Ba₂PdPtSn₄ [Amm2]
functional: DFT (r2SCAN)
NN Pd–Sn separation: 2.77 Å
NN Pt–Sn separation: 2.77 Å
NN Ba–Sn separation: 3.52 Å

Fe₆OF₁₁ [Amm2]
functional: r2SCAN+U
NN Fe–O separation: 1.92 Å
NN Fe–F separation: 1.98 Å

Nb₁₄IrGa [Cmmm]
functional: DFT (r2SCAN)
NN Nb–Ir separation: 2.77 Å
NN Nb–Nb separation: 2.78 Å
NN Nb–Ga separation: 2.83 Å

C₁₆H₁₀N₄O₈Zn₂ [P2₁/c]
functional: r2SCAN+rVV10
NN N–H separation: 1.02 Å
NN C–H separation: 1.07 Å
NN C–O separation: 1.24 Å
NN C–N separation: 1.33 Å
NN C–C separation: 1.37 Å
NN Zn–N separation: 2.04 Å